DFT results

crystal & functional & remark & result \\
\hline
CaIn$_2$P$_2$ (0001) [P6$_3$/mmc]/Ge (111) [Fd$\bar{3}$m] stack & r2SCAN+rVV10 & - & minimum interfacial distance 2.62 Å \\
SrAg$_5$ (10$\bar{1}$0) [P6/mmm]/MgCN$_2$ (11$\bar{2}$0) [R$\bar{3}$m] stack & r2SCAN+rVV10 & this method failed a lab check: work of separation & ideal work of separation 0.71 J/m^2 \\
C (111) [Fd$\bar{3}$m]/Mo (111) [Im$\bar{3}$m] stack & r2SCAN+rVV10 & this method missed its lab check & high-frequency relative permittivity ε$_∞$ of the film normal to the interface 5.91 \\
HfRu (110) [Pm$\bar{3}$m]/SiC (110) [F$\bar{4}$3m] stack & r2SCAN+rVV10 & - & minimum interfacial distance 2.27 Å; interface dipole 0.13 eV \\
MgLa/ZnS (001) interface & r2SCAN & - & γ$_{int}$ -2.71 J/m^2 \\
Ti$_2$AlC (0001) [P6$_3$/mmc]/NiAs (10$\bar{1}$1) [P6$_3$/mmc] stack & r2SCAN+rVV10 & - & ideal work of separation 4.49 J/m^2; minimum interfacial distance 2.46 Å; interfacial contact potential -0.24 eV \\
ScB2 on β-Ga2O3(001) & r2SCAN & - & γ$_{int}$ -1.44 J/m^2 \\
V$_2$H/3C-SiC (001) interface & r2SCAN with HSE06 band edges & this method failed its lab check & n-type Schottky barrier height 0.60 eV; p-type Schottky barrier height 1.62 eV \\